First-principles data

Calculations on the gas-phase ion-pair formation e⁻ + COS → CO⁺ + S⁻ + e⁻ with PBE0-D3(BJ)//ωB97X-D3(BJ) (remark: not checked against measurements) yield a 0 K thermochemical limit for the reaction of 15.40 eV.